First-principles data

Within PBEsol, Cr$_{6}$GaGe [Pm$\bar{3}$] (biaxially strained by -1.2% in the (001) plane) is found to have an average volume per atom of 11 Å³ per atom.
Sr2CuO2I [R-3m] (-2.4% biaxial strain in the (0001) plane) was studied in PBEsol, where its strain energy equals 9.236 meV atom⁻¹ and its average in-plane normal stress (+ tensile, − compressive) equals -2.572 GPa.
orthorhombic BeSiN2 [Pna21] (-1.5% biaxial strain in the (001) plane) was studied in HSEsol, where its theoretical E$_{g}$^dir equals 6.446 eV.
Within GW (G₀W₀@HSE06), ordered Mg$_{0.5}$Zn$_{0.5}$S [R3m] is found to have a theoretical bandgap of 4.3 eV.